| Formula | Symmetry | Theory | Result |
|---|---|---|---|
| tetragonal V₂MoAu | #129 | r²SCAN | magnetization M 0.00 μB per atom |
| orthorhombic Rb₂VF₆ | #71 | r2SCAN+U | hole effective mass along the a axis 24 m_e |
| orthorhombic CaAg₂NiF₆ | #59 | r2SCAN+U | me* (DOS) 0.45 m_e; conduction band effective density of states Nc at room temperature 7.5e+18 cm⁻³; E(next same-spin CB) − E(lowest CB) 1.99 eV; separation between the spin-up and spin-down conduction band minima 0.02 eV; effective mass (holes) 16 m_e; density-of-states mass md* for holes 18 m_e |
| rhombohedral potassium hexahydroxoplumbate(IV) | #148 | r²SCAN | formation energy per atom -1.27 eV atom⁻¹ |
| monoclinic PaVO₅ | #15 | r²SCAN | effective mass of holes in the c direction 1.1 m_e; mh* normal to the bc plane 8.7 m_e; m*h,b 10 m_e |
| triclinic C₁₆H₁₇NO₆ | #2 | r2SCAN+rVV10 | computed direct gap Eg^dir 1.93 eV |
| hexagonal La₁₀Ga₃Sb₃ | #189 | r²SCAN | abs(CQ) for Sb 99.7 MHz; Sb NQR frequency ν_NQR (highest line) 29.4 MHz |
| Y6MnSn2 | P-62m | r²SCAN | slope of ln(magnetic moment) vs. ln(volume) 0.29; K 55.4 GPa |